First-principles data

amorphous W54B36N10, melt-quenched
functional: DFT (PBEsol)
remark: some light atoms bonded to each other; a learned potential made the glass
density of states at the Fermi level: 0.40 states/(eV atom)